Calculated properties

* (10-10)-oriented Mn2Co3Ge surface (P-3m1), 3.5 Å slab: PET-OMat-S (machine-learned potential) surface energy γ 2.26 J m-2
* Ba2AuCu (Amm2), (010) surface, 11.3 Å film: PET-OMAD-S (machine-learned potential) surface energy γ 0.53 J m-2
* (010)-oriented CaPdGe surface (P2_1/c), 5.7 Å slab: DFT-LDA (remark: doubtful: it includes the strain energy of another functional's geometry) surface energy γ 1.30 J m-2
* (100)-oriented tricobalt boride surface (Pnma), 12.7 Å slab: r2SCAN+rVV10 (remark: doubtful: it includes the strain energy of another functional's geometry) surface energy γ 3.23 J m-2
* (001)-oriented VGe surface (P2_13), 7.2 Å slab: rMS-RPBEl (remark: doubtful: it includes the strain energy of another functional's geometry) surface energy γ 1.72 J m-2
* (001)-oriented Ir5Rh4 surface (I4/mmm), 5.7 Å slab: MACE-MPA-0 (machine-learned potential) surface energy γ 2.66 J m-2
* (100)-oriented SrMg2Sn2 surface (P4/nmm), 4.7 Å slab: HSE06 hybrid DFT (remark: doubtful: it includes the strain energy of another functional's geometry) surface energy γ 0.59 J m-2
* (010)-oriented ZrTiSiGe surface (Pm), 9.2 Å slab: vdW-DF3-opt2 (remark: doubtful: it includes the strain energy of another functional's geometry) surface energy γ 1.86 J m-2